## Zr2ZnN (space group R-3m), Ti_Zr center, 1 in 14
DFT-PBEsol results
density of states within about 0.4 eV of the Fermi level: 0.497 states/eV per atom

## yttrium(III) selenide (space group C2/c)
DFT (r2SCAN) results
remark: doubtful
electron effective mass: 0.40 m_e

## niobium disulfide, As_S center in a sheet, 1 in 24
MACE-MPA-0 (machine-learned potential) results
remark: doubtful: the cells may differ in a second way, such as a distortion that only some of them made, so their differences needn't come from the stated change
substitution energy: 1.50 eV

## CrCo7 (space group Fm-3m), Vac_Co (q = 0) center (next to 12 Co), 32-atom cell
DFT (r2SCAN) results
density of states within about 0.4 eV of the Fermi level: 0.962 states/eV per atom
spin polarisation near the Fermi level: -10.59 %
net spin moment of the cell: 54.23 μB
largest spin moment on one atom: 2.250 μB

## WPt5 (space group Cmmm), neutral Pt vacancy (site 2 of 3), 36-atom cell
DFT (r2SCAN) results
mean outward shift of the defect site's first shell of neighbours: -0.056 Å
largest shift of a host atom: 0.181 Å

## Ni2In3 (space group P-3m1), Fe_In center (11-fold site), 1 in 18
DFT (LDA) results
remark: doubtful
net spin moment of the cell: 3.381 μB

## Sc4TeSe (space group Cmcm)
DFT-PBEsol results
density of states within about 0.4 eV of the Fermi level: 0.867 states/eV per atom
energy of mixing from Sc2Te and Sc2Se in the I4/mmm structure: 26.25 meV/atom

## PtIn2 (space group Fm-3m), As_Pt center, 1 in 8
PET-OMAD-S (machine-learned potential) results
substitution energy: 1.04 eV

## anatase (titanium dioxide), Mg_Ti center, 1 in 10
MACE-MPA-0 (machine-learned potential) results
substitution energy: 4.23 eV

## CuIn2Se3Cl (space group Cm), (010)-oriented surface, 4.1 Å film
r2SCAN+D3(BJ)-ATM results
remark: doubtful: it includes the strain energy of another functional's geometry
surface energy: 0.42 J/m2

## TiTaC2 (space group P4mm)
HSE12s results
density of states within about 0.4 eV of the Fermi level: 0.215 states/eV per atom

## LiSrZnF6 (space group P312), Vac_F (q = 0) center, 27-atom cell, from the pure elements
DFT (r2SCAN) results
formation energy: 0.45 eV